Al8Te2Se5S (P3m1) by PBE+D3(BJ) → theoretical smallest direct gap 1.295 eV
CSi (P-6m2), [1-100] axis strained uniaxially by -1% by LAK → theoretical smallest direct gap 2.468 eV; vs experiment: unstrained CSi (3C, F-43m): smallest direct gap = 5.8 eV (X5v-X1c critical point transition, assigned with band calculation, reflectivity)
natisite-type Li<sub>2</sub>O<sub>5</sub>SiTi, -0.75% (001) biaxial strain by HSEsol → theoretical smallest direct gap 5.545 eV
CdMg<sub>3</sub>O<sub>6</sub>Zn<sub>2</sub> (Pm), -2.4% [010] uniaxial strain, lateral dimensions fixed by HSE06@PBE → theoretical smallest direct gap 2.792 eV